Compound & Symmetry & System & Functional & Remark & Calculated bandgap energy [eV] & experimental value \\
\hline
ordered Mg0.5Zn0.25Hg0.25Te & Amm2, orthorhombic & - & HSE & - & 1.55 & - \\
Li3GaN2 & Ia-3 & -3% biaxial strain in the (110) plane, other dimensions held & HSE & - & 3.73 & unstrained Li3GaN2 (cubic, Ia-3): band gap = 4.15 eV \\
C6H6N2OSe2 & P2_1, monoclinic & in the C6H6N2OS2 lattice & revTPSS & - & 1.20 & - \\
CuC6F5 & Cmcm, orthorhombic & - & DD-r2SCANH & - & 5.30 & - \\
tetragonal ZnV2O4 & - & pressurized to 2 GPa & GGA-PBEsol & - & 0.00 & - \\
β-arsenic(III) telluride & - & biaxial ε∥ = +2.25%, (0001) plane & HSE06+D3 & - & 0.25 & unstrained As2Te3 (C2/m): band gap = 1.0 eV (298 K) \\
LaNiNb2O7Cl & P4/mmm, tetragonal & - & r²SCAN & doubtful & 0.98 & - \\
ordered CaPd2As1.5Sb0.5 & P-4m2, tetragonal & in the Ba2Pd4As3Sb lattice & N12 & - & 0.00 & - \\